Computed values

a calculation of masses (PBEsol's bands fitted to HSE06's, with spin-orbit coupling) predicts that TlInI2 (space group R-3m) (carriers: electrons) has a conduction-band DOS effective mass from HSE06 of 0.60 m_0, an assured electron DOS mass mde calculated with the HSE06 hybrid functional of 0.28 m_0, a minimum same-k energy spacing from the lowest conduction band to the next near the conduction band minimum in HSE06 of 1.15 eV and a HSE06 limited electron DOS mass of 0.28 m_0.